DFT results

[HISS] CsMnBr₃ [P6₃/mmc, #194], +2% biaxial strain in the (0001) plane, other dimensions held (remark: not the ground state): hole mass (harmonic mean over directions) = 1.041 m_e, largest spin moment on one atom = 4.660 μB [observed: unstrained CsMnBr3 (CsNiCl3 type, P63/mmc): ordered moment 3.5 μB (for Mn, 4.5 K)]
[LDA] ScHI₂ [R3m, #160]: hole mass (harmonic mean over directions) = 1.328 m_e
[PBEsol+D3] AgGaS2 [R-3m]: hole mass (harmonic mean over directions) = 0.577 m_e
[revTPSS] La2ScAlSe6 [Fm-3m]: hole mass (harmonic mean over directions) = 0.396 m_e
[PBEsol+D3(BJ)] COSe [R3m, #160], on the lattice of COS: hole mass (harmonic mean over directions) = 2.385 m_e
[rev-vdW-DF2] NbOBrI₂ [C2/m, #12], +1% biaxial strain in the (010) plane, other dimensions held: hole mass (harmonic mean over directions) = 1.179 m_e, energy relative to the unstrained cell = 0.454 meV/atom, mean in-plane stress, positive in tension = 0.324 GPa
[GGA-PBEsol] Na₈SF₆ [R-3, #148], on the lattice of Ag8SF6 (remark: doubtful): hole mass (harmonic mean over directions) = 4.787 m_e
[AM05] YBO2Se [Cmc21], +2.4% uniaxial strain along [010] (remark: doubtful): hole mass (harmonic mean over directions) = 0.687 m_e
[GGA-PBEsol] MgAg₂ZrSe₄ [I-4, #82], +1.2% biaxial strain in the (001) plane: hole mass (harmonic mean over directions) = 0.985 m_e, energy relative to the unstrained cell = 0.719 meV/atom, mean in-plane stress, positive in tension = 0.361 GPa
[TPSS] In₂Al₃P₅ [R3m, #160], +2% biaxial strain in the (0001) plane, other dimensions held: hole mass (harmonic mean over directions) = 0.309 m_e
[GGA-PBEsol] KSnH [P2₁/m, #11]: hole mass (harmonic mean over directions) = 0.327 m_e, shear modulus (Hill average) = 9.85 GPa, Young's modulus (Hill average) = 24.47 GPa, Poisson's ratio (Hill average) = 0.242, longitudinal speed of sound in a polycrystal = 2.958 km/s
[GLLB-SC] Sr₂SnGeP₄ [I-4, #82]: hole mass (harmonic mean over directions) = 0.405 m_e
[GGA-PBEsol] Ga₂S₃ [I4₁md, #109], -1% uniaxial strain along [001]: hole mass (harmonic mean over directions) = 0.598 m_e, energy relative to the unstrained cell = 0.525 meV/atom, uniaxial stress, positive in tension = -0.486 GPa
[AK13] beta-TeO₂ [Pbca, #61], -3% biaxial strain in the (001) plane: hole mass (harmonic mean over directions) = 0.993 m_e
[r²SCAN] InGaZnO4 [R3m], -3% biaxial strain in the (11-20) plane (remark: doubtful): hole mass (harmonic mean over directions) = 1.333 m_e
[rSCAN] CsKGe₂As₂ [P3m1, #156]: hole mass (harmonic mean over directions) = 0.276 m_e
[r²SCAN] cubic CdSe [F-43m, #216], +0.75% uniaxial strain along [111]: hole mass (harmonic mean over directions) = 0.237 m_e, energy relative to the unstrained cell = 0.228 meV/atom, uniaxial stress, positive in tension = 0.448 GPa [observed: unstrained CdSe (P63mc): hole mass 0.6 m_e]
[TM] thortveitite-type Lu₂Si₂O₇, at 3 GPa: hole mass (harmonic mean over directions) = 2.617 m_e
[r²SCAN+rVV10] Tl3NbP2Cl2 [Fmm2]: hole mass (harmonic mean over directions) = 0.611 m_e
[r²SCAN] AgAlS₂ [Pna2₁, #33], +3% uniaxial strain along [001] (remark: doubtful): hole mass (harmonic mean over directions) = 1.106 m_e
[GGA-PBEsol] hexagonal La₂O₃ [P-3m1, #164], +1.2% shear strain between [0001] and [1-100] (remark: doubtful): hole mass (harmonic mean over directions) = 1.534 m_e
[r²SCAN] Rb₃TcO₄ [I-42m, #121] (remark: doubtful): hole mass (harmonic mean over directions) = 5.766 m_e
[r²SCAN+D3(BJ)] In₅BiSe₉ [Cm, #8] (remark: doubtful): hole mass (harmonic mean over directions) = 1.009 m_e
[r²SCAN] Pb₃O₄ [Pbam, #55], at 3 GPa: hole mass (harmonic mean over directions) = 0.406 m_e